- bismuth nickel ruthenium oxide (Bi₂NiRuO₆) in P2₁/c, No. 14: DFT-HSE06 maximum absolute site-projected moment within Ni spheres 1.70 μB, maximum absolute site-projected moment within Ru spheres 1.10 μB, maximum absolute site-projected moment within O spheres 0.13 μB
- MgMo2Si2 in P4/mbm: DFT-r2SCAN Im ε_inter at ħω = 0.5 eV 5.5, Im ε_inter at ħω = 0.75 eV 5.2, Im ε_inter at ħω = 1 eV 11, Im ε_inter at ħω = 1.25 eV 8.6, Im ε_inter at ħω = 1.5 eV 8.9, Im ε_inter at ħω = 2 eV 28
- intermetallic Y₃PdAu₂In₃ in P6̄2m, No. 189: DFT-r2SCAN atomic volume 22.4 Å³/atom
- Hg₃CeSe₂F₆ in C2/m, No. 12: r2SCAN+rVV10 EFG Vzz (Ce) 14.4 ×10²¹ V/m², quadrupole asymmetry parameter for cerium 0.86, EFG Vzz (Se) -19.2 ×10²¹ V/m², quadrupole asymmetry parameter for selenium 0.22
- SnSiP₃ in Pnma, No. 62: DFT-r2SCAN elastic constant C11 123 GPa, elastic constant C12 27.3 GPa, elastic constant C13 24.4 GPa, elastic constant C22 184 GPa, elastic constant C23 33.6 GPa, elastic constant C33 104 GPa
- K2AgPuCl6 in P21/c: r2SCAN+U occupied Pu 5f band centre relative to the VBM -0.52 eV, number of electrons in occupied 3p states per Cl atom 5.5, occupied Cl 3p band centre relative to the VBM -2.81 eV
- CuSbBO₅ in C2/c, No. 15: r2SCAN+U magnitude of the Cu spin magnetic moment with spin-orbit coupling 0.69 μB
- Ga6(BO3)5F3 in P63/m: DFT-r2SCAN average atomic basin volume of gallium from Bader analysis 6.8 Å^3, average atomic basin volume of boron from Bader analysis 1.6 Å^3, average atomic basin volume of oxygen from Bader analysis 13.1 Å^3, average atomic basin volume of fluorine from Bader analysis 12.1 Å^3
- rubidium lead zinc fluoride (Rb₂PbZnF₆) in Fm3̄m, No. 225: r2SCAN shifted to the HSE06 gap + spin-orbit coupling static index of refraction (electronic only) 1.61, ion-clamped dielectric constant 2.58, index of refraction at 589 nm 1.63, V-number 38, direct absorption edge (α = 1 μm⁻¹) 5.51 eV, calculated absorption onset energy minus bandgap 0.43 eV
- intermetallic Ca₃Mg₂Zn₇ in R3̄m, No. 166: DFT-r2SCAN ħω_p (intraband, unscreened) 5.36 eV, minimum unscreened ħω_p over polarizations 5.21 eV, lowest plasmon energy 11.84 eV, plasmonic figure of merit −ε′/ε″ at 633 nm 1.1, fraction of incident sunlight absorbed by an opaque specimen 25 %, VLT (10 nm film) 30 %
- intermetallic LaSc₄Ga₅ in P4/mmm, No. 123: DFT-r2SCAN ⟨q_Bader⟩(La) 1.08 e, ⟨q_Bader⟩(Sc) 1.38 e, ⟨q_Bader⟩(Ga) -1.32 e
- intermetallic La₇CoPt₄ in Cm, No. 8: DFT-r2SCAN E_form -0.84 eV/atom
- SrCu2O3 in Cmmm: DFT-r2SCAN energy separation to the next valence band of the same spin 0.11 eV
- yttrium bismuth molybdenum oxide (YBi₃Mo₂O₁₂) in C2/c, No. 15: DFT-HSE06 calculated energy band gap 3.94 eV
- Ca₃Si₂As₄ in P2₁/c, No. 14: DFT-r2SCAN shear modulus μ 39.5 GPa, Young's modulus 95.4 GPa, Poisson ratio 0.21, crystallographic density Dx 3.69 g/cm³, bulk modulus B 54.3 GPa, universal anisotropy 0.27
- intermetallic ScMgAg in Pnma, No. 62: DFT-r2SCAN ⟨q_Bader⟩(Sc) 1.43 e, ⟨q_Bader⟩(Mg) 1.39 e, ⟨q_Bader⟩(Ag) -2.83 e